Simulation summary

NiAs on a Ga2AsSb(110) substrate; DFT-r2SCAN; specific interface energy γi 0.415 J/m²
Zn on a ZnS(110) substrate; DFT-r2SCAN; specific interface energy γi 0.807 J/m²
Y on CdTe(001); DFT-r2SCAN; specific interface energy γi -2.34 J/m²
Pt on InGaAs2(001); DFT-r2SCAN; specific interface energy γi -0.402 J/m²
ZrSi2 on InGaP2(110); DFT-r2SCAN; specific interface energy γi 0.499 J/m²
Nb on a BP(110) substrate; DFT-r2SCAN; specific interface energy γi 0.442 J/m²
Ba on an InGaAs2(110) substrate; DFT-r2SCAN; specific interface energy γi -2.57 J/m²
La on an InP(001) substrate; DFT-r2SCAN; specific interface energy γi -4.19 J/m²